Calculated properties

InGaZnO4 quenched into the amorphous state at 270 K ps⁻¹, Zn atom (neighbours O at 1.92, 2.07, 2.07, 2.09 and 2.12 Å; nearest metal Zn at 3.02 Å; 4.39 Å from the defect) at interstitial H (charge 0; as H on metal; nearest metals Zn at 1.8 Å, Ga at 2.0 Å, Zn at 2.7 Å, In at 3.1 Å and Ga at 3.1 Å); HSE06 on r2SCAN geometries (remark: a learned potential made the glass; the structure isn't a minimum in HSE06; this form is never the stable one in HSE06); s-projected atomic spin population (PAW sphere): -0.001 electrons; p-orbital spin population in the atom's PAW sphere: 0.001 electrons; d-orbital spin population in the atom's PAW sphere: 0.003 electrons